Calculated properties

Formula & Symmetry & Theory & Shear modulus μ [GPa] & Elastic modulus (E) [GPa] \\
\hline
La4FeIr5 & Pbam & r²SCAN & 19 & 55 \\
BiZn$_6$Al$_6$Ir$_5$O$_{24}$ & #164 & r²SCAN & 74 & 194 \\
Zr$_{32}$C$_{31}$ & #221 & r²SCAN & 169 & 404 \\
ThOs2P2 & Pnma & r²SCAN & 128 & 322 \\
Ni2N & P4/mmm & r²SCAN & 85 & 229 \\
BiSb$_2$AsO$_6$ & #2 & r²SCAN & 11 & 27 \\
ordered In$_{0.5}$Al$_{0.5}$Sb$_{0.25}$As$_{0.75}$ & #5 & r2SCAN+rVV10 & 33 & 85 \\
Rb$_3$Y$_{18}$Sn$_4$Se$_{17}$ & #12 & GGA-PBEsol & 34 & 86 \\
SrBiSbO6 & P312 & r2SCAN+rVV10 & 44 & 115 \\
MgPt$_4$Ga & #139 & r²SCAN & 67 & 182 \\
Y$_5$Ta$_2$O$_{12}$ & #12 & r²SCAN & 74 & 192 \\
ZrW$_2$O$_8$ & #198 & r²SCAN & 32 & 88 \\